{"formula": "FeNiAl2", "sg": "#123", "xc": "DFT-r2SCAN", "width of the photon-energy range with hyperbolic dispersion [eV]": 0.00, "⟨ε_2^inter⟩ (800–2500 nm)": 27}
{"formula": "BaLaAuSe3", "sg": "P21/m", "xc": "r²SCAN+rVV10", "average electron effective mass [mₑ]": 0.50}
{"formula": "Cs2CdHfS4", "sg": "#70", "xc": "DFT-HSE06", "calculated bandgap energy [eV]": 3.99}
{"formula": "NbFePt4", "sg": "#12", "xc": "DFT-r2SCAN", "Nb-site μ_spin magnitude (incl. SOC) [Bohr magnetons]": 0.20, "Fe-site μ_spin magnitude (incl. SOC) [Bohr magnetons]": 3.23, "net spin moment with SOC [μB per formula unit]": 3.20}
{"formula": "Sc3HfP4", "sg": "Cmmm", "xc": "DFT-r2SCAN", "density of states at the Fermi energy including spin-orbit interaction [per eV per atom]": 0.20, "cohesive energy with SOC [eV atom⁻¹]": 5.60}
{"formula": "Cs6Rb2Au2O", "sg": "#12", "xc": "DFT-r2SCAN", "product of resistivity and electron mean free path along the least favourable axis [×10⁻¹⁶ Ω m²]": 109}
{"formula": "C13H18N2OS", "sg": "#9", "xc": "r²SCAN+rVV10", "energy above the convex hull [meV/atom]": 157, "cohesive energy per atom [eV atom⁻¹]": 4.63, "density [g cm⁻³]": 1.36}
{"formula": "AuScSe2", "sg": "#166", "xc": "r²SCAN+rVV10", "minimum gold–selenium bond distance d_min [angstrom]": 2.40, "minimum scandium–selenium bond distance d_min [angstrom]": 2.69}